Compound & Space group & Case & Theory & Result \\
\hline
tetragonal GaI$_{4}$Na$_{3}$ & I4/mmm, tetragonal & (100) facet, 12.8 Å film & DFT-HSE06 & surface energy γ 0.09 J/m² \\
CrPt3 & I4/mmm & neutral Cr vacancy, 32-atom cell & HISS & DOS within ~0.4 eV of E$_{F}$ 0.599 states/eV per atom; spin polarization around the Fermi energy -1.51 %; total magnetic moment per cell 3.338 μ_B; largest on-site spin moment 3.576 μ_B \\